First-principles data

Formula	Symmetry	Case	Theory	Result
SrCaRuH6	F-43m	-	WC	arithmetic mean of the Voigt and Reuss shear moduli 36.77 GPa; polycrystalline Young's modulus (Hill) 90.32 GPa; highest Γ-point phonon frequency of the simulation cell 1789 cm^-1; enthalpy of mixing ΔH_mix from the Fm-3m end members Sr2RuH6 and Ca2RuH6 11.21 meV atom⁻¹; Hill-averaged Poisson ratio 0.228; polycrystalline longitudinal sound velocity 5.159 km/s
MgRuGa	Amm2	(100) surface, 6.3 Å film	r²SCAN	WF 4.33 eV